DFT results

r2SCAN predicts that Sr3Ga2Sn3 (P21/m) has a cell length a of 4.722 angstrom, a b-axis length of 16.11 angstrom and a length of lattice vector c of 6.575 angstrom.
r2SCAN gives ordered TaW0.2Mo0.8 (P4/mmm) a cell length a of 3.218 angstrom, a length of lattice vector c of 16.09 angstrom, a D_calc of 14.68 g/cc, a mean NN distance of 2.784 angstrom and a minimum interatomic distance of 2.782 angstrom.
PBEsol gives Si substituting for Al in CePd2Al3 (P6/mmm) (5.56% Si) a cell length a of 5.373 angstrom, a length of lattice vector c of 4.194 angstrom, an average distance from the dopant site to its 8 nearest neighbors of 2.631 angstrom and a ΔV/V (per-atom volumes) of -0.491 %.
r2SCAN gives Ge substituting for As in K3Ag3As2 (R-3m) (1 in 8) a cell length a of 5.979 angstrom, a length of lattice vector c of 21.52 angstrom, an average distance from the dopant site to its 3 nearest neighbors of 2.580 angstrom and a ΔV/V (per-atom volumes) of 0.203 %.
r2SCAN gives Al4HfNi2Y (Amm2) a cell length a of 6.632 angstrom, a b-axis length of 4.060 angstrom, a length of lattice vector c of 9.712 angstrom, a D_calc of 6.257 g/cc, a mean NN distance of 2.491 angstrom and a minimum interatomic distance of 2.419 angstrom.
r2SCAN gives Au9Ti (C2/m) a cell length a of 9.139 angstrom, a b-axis length of 4.062 angstrom, a length of lattice vector c of 9.331 angstrom, a D_calc of 17.46 g/cc, a mean NN distance of 2.844 angstrom and a conventional-cell β of 91.75 degrees.
PBEsol predicts that Fe5Si3 (Im-3m) has a cell length a of 5.486 angstrom, a D_calc of 7.312 g/cc, a mean NN distance of 2.375 angstrom and a mean Si–neighbor distance (8 nearest neighbors) of 2.375 angstrom. Experimentally, Fe5Si3 (hexagonal, P63/mcm) has a density of 6.55 g/cm³.
r²SCAN+D3(BJ) predicts that Se incorporated on the Te sublattice (site 3 of 3) in monoclinic TaTe2 (C2/m) (1 in 18) has a cell length a of 14.74 angstrom, a b-axis length of 3.644 angstrom, a length of lattice vector c of 9.452 angstrom, an average distance from the dopant site to its 3 nearest neighbors of 2.591 angstrom and a ΔV/V (per-atom volumes) of -0.960 %.